Q: What does GFN1-xTB (tight binding) give for the point defect Sb_Se (next to 2 Ti and 1 Zr) in monoclinic ZrTiSe₄ (space group P2/m) (1/16 substitution) (remark: doubtful: it relaxed to a cell whose proportions differ from the given one's by over 8%)?
A: The average DOS within approximately ±0.4 eV of the Fermi level is 1.288 states/eV per atom.

Q: What does HSE06 give for the point defect Zn_Pt in trigonal Pt₂Al₃ (space group P3̄m1) (5.56% Zn doping)?
A: The average DOS within approximately ±0.4 eV of the Fermi level is 0.145 states/eV per atom.

Q: What does PBEsol give for the neutral point defect Cu_Al (site 4 of 4) in tetragonal CuAl₇ (space group P4/mmm) (32-atom host supercell, Al-rich regime) (remark: doubtful)?
A: The ΔE_f is -0.15 eV.

Task: estimate the r2SCAN+rVV10 result for the neutral point defect Va_Ir in tetragonal ZrTiFe₂Ir₂Al₂ (space group P4̄m2) (32-atom supercell, elemental reference states) (remark: doubtful: a missing or small moment may come from starting with too little spin, or none).
Answer: ΔE_f 3.88 eV

Q: What does r2SCAN+rVV10 give for the (001) surface of MgHf2S4 (space group C2/m) (11.0 Å film)?
A: The work function Φ is 4.84 eV.

Task: estimate the LDA result for the (0001) surface plane of rhombohedral Ag₆Al (space group R3̄) (film thickness 4.7 Å) (remark: doubtful: it includes the strain energy of another functional's geometry).
Answer: surface energy 1.30 J/m²

Task: estimate the r2SCAN result for Bi substituting for Ta (site 1 of 2) in SrTa4O11 (space group P6322) (1 in 8).
Answer: theoretical widest gap in the density of states around E_F 2.631 eV and theoretical occupied-unoccupied gap 2.631 eV

Q: What does SCAN0 give for orthorhombic BaSr₂TaN₃ (space group Amm2)?
A: The theoretical band gap is 2.43 eV.